First-principles data

Task: estimate the PBEsol ΔSCF on r2SCAN geometries result for yttrium at the aluminum position complexed with zinc at the aluminum position in corundum (aluminum(III) oxide) (charge -1, atom: Y with 6 O at 2.04 to 2.33 Å, part of the defect) (remark: such values missed their lab check, which had only other elements).
Answer: Y 3d XPS chemical shift vs. Y on the Al site (q = 0) -0.52 eV

Task: estimate the HSE06 ΔSCF on r2SCAN geometries result for yttrium at the tin position complexed with a vacancy on the tin sublattice in alpha-tin(II) oxide (charge -1, atom: Y with 5 O at 2.18 to 2.28 Å, part of the defect) (remark: such values missed their lab check, which had only other elements).
Answer: Y 3d XPS chemical shift vs. Y on the Sn site (q = +1) -0.77 eV